## Ga$_4$YN$_5$ [R$\bar{3}$m]
SevenNet-0 (machine-learned potential) results
elastic stiffness constant C$_{44}$: 72.98 GPa
Poisson's ratio ν$_H$ in the Hill approximation: 0.356
polycrystalline longitudinal sound velocity: 6.929 km s⁻¹
transverse wave speed c$_T$ in a polycrystalline solid: 3.272 km s⁻¹
θ$_D$ from the mean sound velocity: 495.8 K

## Au$_6$Rb$_4$S$_5$ [P31m]
PET-OMat-S (machine-learned potential) results
elastic stiffness constant C$_{44}$: 6.20 GPa
Poisson's ratio ν$_H$ in the Hill approximation: 0.346
polycrystalline longitudinal sound velocity: 1.580 km s⁻¹
transverse wave speed c$_T$ in a polycrystalline solid: 0.766 km s⁻¹
θ$_D$ from the mean sound velocity: 79.97 K